First-principles data

| Crystal | System | Method | Length of the new Si-O bond in the product [Å] | Length of the new H-O bond in the product [Å] |
|---|---|---|---|---|
| SiO2(101) surface (α-cristobalite) bearing 4.9 OH/nm² as single silanols | reaction O-H* + Si(nPr)(OMe)3 → O-Si(nPr)(OMe)2* + MeOH (first ligand exchange), surface supercell of 1.63 nm² | r2SCAN+rVV10 | 1.63 | 0.96 |